DFT results

Calculations on the gas-phase dissociative ionization e⁻ + ZrMeF → ZrMe⁺ + F + 2 e⁻ with B2GP-PLYP-D3(BJ)//ωB97X-D3(BJ) (remark: not checked against measurements; a ground state's spin is unsure) yield a thermochemical threshold at 0 K of 12.81 eV.
Calculations on the gas-phase ion-pair formation e⁻ + ZnEt(nBu) → Zn(nBu)⁺ + C2H5⁻ + e⁻ with B2GP-PLYP-D3(BJ)//ωB97X-D3(BJ) (remark: not checked against measurements) yield a thermochemical threshold at 0 K of 9.86 eV.